Q: What does r²SCAN give for a C dangling bond (backed by three Si) near the interface of SiO2 on the polar faces of 4H-SiC (0.8 Å into the 4H-SiC from interface 2, the C face, (000-1), of 4H-SiC against SiO2, total charge +1, reaction: C-H → bare C + H on a nearby anion) (remark: one path at one site in one model; the products have a lower arrangement; the same calculation in HSE06 missed its lab check)?
A: The energy of the final state relative to the neutral passivated site alone and a hole at the valence edge of 4H-SiC is 2.06 eV.